DFT-LDA predicts that PbCdS2 [P3m1] (at 0.5 GPa) has a calculated band-gap energy of 1.02 eV.
DFT-LDA predicts that C3H6CrN2O6 [P21/m] ((001) biaxial strain, ε = -2.25%) has a calculated band-gap energy of 1.34 eV.